Computed values

r2SCAN predicts that self-trapped holes (a peroxide at charge +2) in amorphous In-Ga oxide (In:Ga = 1:5) (on atoms within a few angstroms of one oxygen site at the valence band top, originally bonded to gallium at 1.85 and 1.90 Å and indium at 2.23 Å) (remark: a learned potential made the glass; not checked against measurements, and a related check on crystals missed; one site in one model) has a (+2/0) charge transition level below the CBM of 2.00 eV and a (+2/0) charge transition level above the VBM of 0.15 eV. harmonic transition-state theory on r2SCAN+rVV10//rev-vdW-DF2 gives the reaction Ru(CH2C(CH)CH2)(CO)3* → Ru(CO)3* + CH2C(CH)CH2* on Ru(0001) precovered with 12.6 O per nm² (simulation cell of 1.59 nm² in the surface plane) (remark: the same calculation in rev-vdW-DF2 missed its lab check on clean surfaces' barriers; the barrier may be too high, as the path starts above the reactants' lowest state) a log10 of the forward rate constant in s⁻¹ at 200 °C of -0.3, a log10 of the forward rate constant in s⁻¹ at 300 °C of 2.0, a log10 of the forward rate constant in s⁻¹ at 400 °C of 3.6 and a log10 of the backward rate constant in site⁻¹ s⁻¹ at 300 °C and unit coverages of -5.7.